{"formula": "F6PdRb2", "sg": "#225", "xc": "r²SCAN", "magnetic moment [μB/atom]": 0.00}
{"formula": "F3Ni", "sg": "#148", "xc": "a learned potential, at 300 K with vibrations, on a structure that the potential relaxed and DFT didn't", "volume at 300 K with vibrations by a learned potential [Å³ per atom]": 10.72}
{"formula": "PdRhSi", "sg": "#189", "case": "wavelength: 633, thickness: 10", "xc": "GGA-PBEsol", "chroma C*": 2, "share of sunlight that a flat surface absorbs [%]": 43, "transmittance of daylight through a film 10 nm thick [%]": 29, "width of the hyperbolic range of photon energy [eV]": 0.00, "contrast of the reflectance between polarisations at 633 nm [points]": 7, "mean absorption of a small sphere in water from 400 to 700 nm [μm² per μm³]": 17.4}
{"formula": "RhSnY", "sg": "#189", "xc": "anisotropic Eliashberg theory in PBEsol", "superconducting temperature by anisotropic Eliashberg theory [K]": 2.7}
{"formula": "Br3Cl2LaO4", "sg": "#10", "xc": "r²SCAN+rVV10", "exfoliation energy [meV/Å²]": 10.0}
{"formula": "NbS2Se", "sg": "#11", "xc": "r²SCAN+rVV10", "formation energy [eV/atom]": -0.89}
{"formula": "CdSe2Zn", "sg": "#156", "xc": "r²SCAN+rVV10", "volume [Å³/atom]": 25.3}
{"formula": "CsO3Sb", "sg": "#148", "xc": "r²SCAN", "remark": "without LO-TO splitting", "highest zone-center phonon [cm-1]": 656}
{"formula": "AcBiTe", "sg": "#129", "xc": "rev-vdW-DF2", "magnetic moment [μB/atom]": 0.00}
{"formula": "NaLi2As", "sg": "P63/mmc", "case": "start: r²SCAN", "xc": "derived from G₀W₀@r²SCAN", "calculated mismatch between the G0W0 gap and 2.3 eV [eV]": 0.30}
{"formula": "NiTe4Ti2", "sg": "#12", "xc": "r²SCAN+rVV10", "magnetic moment [μB/atom]": 0.00}
{"formula": "CrSe2Tl", "sg": "#164", "xc": "r²SCAN", "formation energy [eV/atom]": -0.72}